{"compound": "ZrSi2", "space_group": "Cmcm", "system": "Pd migration by the interstitial mechanism, axes c < a < b", "method": "r²SCAN", "Bader charge of Pd in the lowest-energy configuration [e]": -1.75, "magnetic moment of Pd in the lowest-energy state [μB]": 0, "relaxation volume Ω_rel of the lowest-energy state [Å³]": 17.6, "shortest Pd–Si interatomic distance in the most stable configuration [Å]": 2.33, "shortest Pd–Zr interatomic distance in the most stable configuration [Å]": 2.96}